When the (111) surface of Sr2EuSbO6 (P21/c) is calculated with r²SCAN, the specific surface energy is 1.2 J m⁻².
We ran r²SCAN on the Tc-Co-Ga compound TcCo2Ga4 (P4/mmm, tetragonal) and found that its bulk elastic modulus is 166 GPa.